When the band of the symmetric C-H stretch of CH3 bonded to Si (9 modes per cell) on silylated amorphous SiO2 at coverages of 2.1 nm⁻² for OSi(CH3)3 and 2.1 nm⁻² for OH (1.5 nm² cell) is calculated with r²SCAN+rVV10 (remark: one small patch, and a learned potential made the glass), the mean bond length ⟨r⟩ of the stretching bonds is 1.094 Å and the longitudinal interatomic force constant (Cartesian IFC) of the bond is 30.0 eV/Å².

We ran PBEsol (partly with r²SCAN force constants) + T-matrix and Boltzmann transport on Se on C's site in 3C-SiC (F-43m) (charge +2, no free-carrier scattering, 1e20 defects/cm³) (remark: the same calculation in r2SCAN missed its lab check on dopants that give free carriers; the defect's scattering is probably a little low) and found that its average phonon-defect scattering rate at 2 THz due to force-constant changes only is 0.085 ns⁻¹, its average phonon-defect scattering rate at 3 THz due to force-constant changes only is 0.50 ns⁻¹, its average phonon-defect scattering rate at 4 THz due to force-constant changes only is 1.9 ns⁻¹, its average phonon-defect scattering rate at 6 THz due to force-constant changes only is 19 ns⁻¹, its average phonon-defect scattering rate at 8 THz due to force-constant changes only is 130 ns⁻¹ and its average phonon-defect scattering rate at 12 THz due to force-constant changes only is 60 ns⁻¹.